Computed values

Within hybrid DFT (HSE06), the Mn3Pt2Ni5 (110) surface (Pmmm, No. 47) (4.2 Å thick film) (remark: doubtful: it includes the strain energy of another functional's geometry) is found to have a surface energy of 1.57 J/m2.